Crystal  Symmetry  System  Method  Remark  Result  measured
Ge2ScSbTe5  Cm, no. 8  (010) surface, 8.9 Å slab  PBEsol  -  mean distance to the nearest neighbour 2.780 Å; distance between the film's outermost nuclei 6.600 Å; shortest distance between two atoms 2.678 Å  -
CoNiCu  P3m1  (11-20) surface, 6.2 Å film  PBEsol  -  density of states within about 0.2 eV of the Fermi level 1.144 states/eV per atom; spin polarisation near the Fermi level -69.94 %; largest spin moment on one atom 1.849 μB  -
rock-salt barium selenide  Fm-3m, no. 225  (001) surface, 13.3 Å slab  PBE  -  ionization potential 4.2 eV  BaSe (cubic, Fm-3m): ionisation energy 4.7 eV (298 K, photoelectric threshold)
Cu5Ni  C2/m, no. 12  (010) surface, 5.4 Å slab  r²SCAN  doubtful: it includes the strain energy of another functional's geometry  surface energy 1.9 J/m²  -